Calculated properties

Crystal	Space group	Functional	Width of the transparency window above the lowest plasmon [eV]	Spectral bandwidth of optical hyperbolicity [eV]	Chroma √(a*² + b*²)	Perceptual lightness L*	a*	Colour coordinate b*
BaPdP (barium palladium phosphide)	#194	r2SCAN	0.00	0.56	10	74	-3	9
Ba2CuHg	Fm-3m	r2SCAN	0.00	0.00	12	71	-3	-11
KNb$_2$O$_5$ (potassium niobium oxide)	#141	r2SCAN	0.04	0.40	32	46	30	11
TeI4F2	I4/mmm	r2SCAN	0.90	1.88	4	83	-3	2
CaPtN (calcium platinum nitride)	#187	r2SCAN+rVV10	0.27	3.14	1	74	0.00	-1
Li$_2$Au intermetallic	#225	r2SCAN	0.16	0.00	29	88	-7	28
SrY$_4$Se$_5$ (strontium yttrium selenide)	#166	r2SCAN+rVV10	0.00	0.00	61	72	13	59
LiMgPtGe (lithium magnesium platinum germanide)	#216	r2SCAN	0.00	0.00	41	53	37	-17